Computed values

Calculations on the reaction O-H* + Mo(NMe2)4 → O-Mo(NMe2)3* + HNMe2 (Mo(NMe2)4 = tetrakis(dimethylamido)molybdenum) on a-HfO2 (6.7 OH/nm²) (1.19 nm² cell, gas at 10 Pa) with transition-state theory on rev-vdW-DF2//r²SCAN+rVV10 (remark: not checked against measurements; one patch of a glass that a learned potential made; the path was followed in a higher electronic state) yield an activation energy from the local Arrhenius slope for gaseous product desorption at 250 °C of 0.61 eV and a log10 of the rate coefficient for desorption of the gaseous product in s⁻¹ at 250 °C of 12.2.